First-principles data

compound	system	functional	remark	dE_f/dε for biaxial strain in the (001) plane, tension positive, q = 0 [meV/%]	formation energy change per unit tensile strain under [100] uniaxial stress, defect charge 0 [meV/%]
alpha-aluminium oxide	osmium substitutional on aluminum (Os_Al), most stable configuration of each charge state	DD-r2SCAN	the supercell may bias an open shell's anisotropy; not checked against measurements	-209	-74